Simulation summary

hcp Ag [P6_3/mmc], starting from hexagonal close packing by PET-OMAD-S (machine-learned potential) → bulk modulus B_0 115 GPa; vs measured: Ag (Fm-3m): bulk modulus = 105 GPa